Computed values

Compound, System, Method, Remark, Result
N₂O on an initially clean (100) surface of Si₀.₅Ge₀.₅ with tilted (buckled) dimers in a p(2×2) arrangement, "coverage 0.82 per nm², intact", ωB97M-V//r2SCAN+rVV10, "the same calculation in r2SCAN+rVV10 missed its lab check; one random arrangement of the alloy; at best metastable, as a reacted form is lower in r2SCAN+rVV10", binding energy to the surface (negative if bound) -0.22 eV
amorphous InGaZnO₄ cooled from the melt at 3 K/ps, "In atom (neighbours O at 2.09, 2.14, 2.16, 2.21, 2.22 and 2.22 Å; nearest metal Ga at 3.00 Å), defect-free, quenched sample 8", HSE06 ΔSCF on r2SCAN geometries, not checked against measurements; a learned potential made the glass, "E_B(In 3d) − ⟨E_B(In 3d, defect-free film)⟩ -0.38 eV"